Calculated properties

According to r²SCAN, Ca3Pt7Al2 intermetallic [No. 166] has a mean Bader basin volume (Ca) of 13.3 Å³, a mean Bader basin volume (Pt) of 24.0 Å³ and a mean Bader basin volume (Al) of 5.5 Å³.
According to r²SCAN, MgZrIrPd [F-43m] has a mean Bader basin volume (Mg) of 5.3 Å³, a mean Bader basin volume (Zr) of 12.8 Å³, a mean Bader basin volume (Ir) of 27.3 Å³ and a mean Bader basin volume (Pd) of 21.6 Å³.
At the r2SCAN+rVV10 level, KHg2O2I [No. 180] shows a mean Bader basin volume (K) of 19.5 Å³, a mean Bader basin volume (Hg) of 25.0 Å³, a mean Bader basin volume (O) of 15.1 Å³ and a mean Bader basin volume (I) of 46.3 Å³.
According to r²SCAN, EuAl3CmO7 [No. 35] has a mean Bader basin volume (Eu) of 18.4 Å³, a mean Bader basin volume (Al) of 3.5 Å³, a mean Bader basin volume (Cm) of 17.7 Å³ and a mean Bader basin volume (O) of 16.0 Å³.
According to r²SCAN, KAmO2(CO3) [No. 194] has a mean Bader basin volume (K) of 18.8 Å³, a mean Bader basin volume (Am) of 15.3 Å³, a mean Bader basin volume (C) of 3.0 Å³ and a mean Bader basin volume (O) of 14.9 Å³.
According to r²SCAN, Y4AgIn [P4/mmm] has a mean Bader basin volume (Y) of 23.1 Å³, a mean Bader basin volume (Ag) of 33.1 Å³ and a mean Bader basin volume (In) of 37.1 Å³.
According to r²SCAN, Y7Pt3 intermetallic [No. 186] has a mean Bader basin volume (Y) of 21.8 Å³ and a mean Bader basin volume (Pt) of 39.1 Å³.
At the r²SCAN level, HfVAl intermetallic [No. 38] shows a mean Bader basin volume (Hf) of 17.1 Å³, a mean Bader basin volume (V) of 16.2 Å³ and a mean Bader basin volume (Al) of 18.2 Å³.
At the r²SCAN level, sodium thallium cobalt oxide (Na4Tl3CoO8) [No. 166] shows a mean Bader basin volume (Na) of 8.1 Å³, a mean Bader basin volume (Tl) of 15.8 Å³, a mean Bader basin volume (Co) of 8.0 Å³ and a mean Bader basin volume (O) of 13.9 Å³.
According to r²SCAN, Zr2Au3Zn5 [Cmc21] has a mean Bader basin volume (Zr) of 15.3 Å³, a mean Bader basin volume (Au) of 23.5 Å³ and a mean Bader basin volume (Zn) of 14.0 Å³.
At the r²SCAN level, Ca3Pt3Al [Cmcm] shows a mean Bader basin volume (Ca) of 14.1 Å³, a mean Bader basin volume (Pt) of 33.2 Å³ and a mean Bader basin volume (Al) of 11.6 Å³.
At the r²SCAN level, lanthanum zirconium rhodium germanide (La2ZrRh4Ge3) [No. 115] shows a mean Bader basin volume (La) of 21.1 Å³, a mean Bader basin volume (Zr) of 14.9 Å³, a mean Bader basin volume (Rh) of 20.8 Å³ and a mean Bader basin volume (Ge) of 17.5 Å³.